At the r2SCAN+D3(BJ)-ATM level, the Rb$_2$SrSn$_2$Se$_4$(0 1 0) surface (C2/m) (4.2 Å thin film) shows an electron affinity χ of 3.17 eV. According to HSE06 hybrid DFT, the PtAu$_8$Ag$_6$(10$\bar{1}$1) surface (R$\bar{3}$) (11.7 Å thin film) has an E$_{vac}$ − E$_F$ of 4.44 eV. According to r2SCAN+D3(BJ), tin incorporated on the aluminum sublattice in B8 AlP (1 out of 36) has a density of states within about 0.4 eV of the Fermi energy of 0.145 states/eV per atom. At the r2SCAN meta-GGA level, neutral gallium on the zinc site (site 1 of 3) in Ba$_2$Zn$_4$Ga$_3$Ge (C222) (30-site supercell) shows a density of states within about 0.4 eV of the Fermi energy of 0.386 states/eV per atom. According to BEEF-vdW, Au2Ga5 (C2/c) has a density of states within about 0.4 eV of the Fermi energy of 0.275 states/eV per atom. According to PBEsol+DMFT, hexagonal Mn$_3$Ge (P6$_3$/mmc) has a largest local d moment surviving at long times in the paramagnet of 3.086 μB and a largest equal-time local magnetic moment of any d shell of 3.370 μB. According to DFT (PBEsol), rhodium incorporated on the silicon sublattice in wurtz-stannite MgCu$_2$SiSe$_4$ (1 out of 4) (remark: doubtful: the moment doesn't fit the electron count, so bands are partly filled on this k-mesh) has a total spin magnetic moment of the cell of 0.780 μB and a maximum local spin moment of 0.280 μB. At the r2SCAN meta-GGA level, NaRhF6 (Fm-3m) shows a spin polarisation of the electronic states near the Fermi level of -99.94 % and a maximum local spin moment of 1.087 μB. At the mBEEF level, yttrium incorporated on the lanthanum sublattice (12-fold site) in La$_2$Zn$_2$Al$_3$ (Cmcm) (12.5% Y doping) shows a density of states within about 0.4 eV of the Fermi energy of 0.492 states/eV per atom. At the vdW-DF2 level, tin incorporated on the phosphorus sublattice in AlPO$_4$ (Cmcm) (1 out of 8) shows a total spin magnetic moment of the cell of 1.001 μB and a maximum local spin moment of 0.264 μB. At the r2SCAN meta-GGA level, neutral selenium on the hafnium site (next to 2 S and 4 Se) in a sheet of HfSSe (36-site supercell) shows an electron affinity χ of 4.96 eV. According to DFT (PBEsol), a neutral nickel vacancy (site 4 of 4) in Mn$_2$PtNi$_9$ (Cmmm) (24-site supercell) has a density of states within about 0.4 eV of the Fermi energy of 1.349 states/eV per atom, a spin polarisation of the electronic states near the Fermi level of -12.47 %, a total spin magnetic moment of the cell of 22.52 μB and a maximum local spin moment of 3.277 μB. At the SCAN level, a two-dimensional (2D) nanosheet of PtS$_2$ (R$\bar{3}$m) (3 monolayers) shows a VBM depth below vacuum of 6.02 eV. According to PET-MAD-S 1.6 (machine-learned potential), ordered BaIn$_{0.25}$Ga$_{0.75}$Bi (P3m1) has a Debye temperature from elastic constants of 158.2 K. At the DFT (PBEsol) level, titanium incorporated on the zirconium sublattice in reidite (ZrSiO$_4$) (I4$_1$/a) (1 out of 4) shows a theoretical widest band gap in the vicinity of the Fermi level of 2.520 eV and a theoretical energy separation between the highest filled and lowest empty states of 2.520 eV. As measured, undoped ZrSiO4 (body-centred tetragonal, I41/amd) has a band gap of 6.5 eV (approximate). According to r2SCAN+rVV10, germanium incorporated on the titanium sublattice in 1T-TiSe$_2$ (1 out of 9) has a substitution energy of 3.84 eV. According to HSE06+D3, a two-dimensional (2D) nanosheet of HfZr$_2$S$_6$ (R$\bar{3}$) (2 monolayers) has a cleavage energy of 0.25 J/m^2. According to HSE12s, neutral titanium on the zinc site in TiRh$_5$Zn$_2$ (I4/mmm) (32-site supercell) has a density of states within about 0.4 eV of the Fermi energy of 0.409 states/eV per atom. At the DFT (PBEsol) level, a neutral Co-on-Ge antisite in TiMnCoGe (F-43m) (32-atom cell) (remark: doubtful: the moment doesn't fit the electron count, so bands are partly filled on this k-mesh) shows a total spin magnetic moment of the cell of 4.781 μB and a maximum local spin moment of 1.809 μB. At the HISS level, LaY$_2$IrO$_7$ (Cmcm) (remark: doubtful: it includes the strain energy of another functional's geometry) shows an enthalpy of mixing ΔH$_{mix}$ from the Cmcm end members La$_3$IrO$_7$ and Y$_3$IrO$_7$ of -29.80 meV per atom. At the PET-OMat-S+D3(BJ) (machine-learned potential) level, MgCd4SeTe4 (Cm) shows a bulk modulus K of 41 GPa. According to rVV10, W substituting for Pt (next to 3 Pt and 3 Te) in Pt2Te3 (C2/m) (1 in 12) has a substitution energy of 1.86 eV. At the LAK level, a neutral Mo-on-Zr antisite (site 2 of 2) in Zr3TiMo2N6 (P-1) (36-atom cell, from the pure elements) (remark: doubtful: it includes the strain energy of another functional's geometry) shows a formation energy of 2.25 eV. According to SevenNet-0 (machine-learned potential), SrSn$_5$Te$_6$ (C2/m) has a volume per atom of 34.2 Å³ per atom. At the DFT (PBEsol) level, a neutral oxygen vacancy (site 4 of 12) in CdGa$_5$Al$_5$O$_{16}$ (Cm) (supercell size: 27 atoms, reference: pure elements) shows a formation energy of 5.39 eV. At the vdW-DF level, Sr3SiO (Imma) shows an effective mass of electrons of 0.12 mₑ. According to MS2, the CoGa$_3$(1 0 0) surface (P4$_2$/mnm) (9.3 Å thin film) has a density of states within about 0.2 eV of the Fermi energy of 0.512 states/eV per atom. According to DFT (PBEsol), a neutral calcium vacancy in ordered Sr$_{0.5}$Ca$_{0.5}$Ag (Pmma) (32-site supercell) has a density of states within about 0.4 eV of the Fermi energy of 0.548 states/eV per atom. According to HSE06 hybrid DFT, the (010) surface of Cd2HgSeTe2 (Cm) (9.0 Å film) has an electron affinity χ of 3.94 eV. At the AM05 level, a sheet of Zr12PS19Te4 shows a theoretical widest band gap in the vicinity of the Fermi level of 0.715 eV and a theoretical energy separation between the highest filled and lowest empty states of 0.000 eV. At the r2SCAN meta-GGA level, Pb3S2Se (P4/mmm) shows a lattice parameter a of 4.282 Å and a lattice constant c of 18.10 Å. At the DFT (PBEsol) level, CuAlTeS (P$\bar{4}$) shows a ΔE$_f$ of -0.51 eV/atom.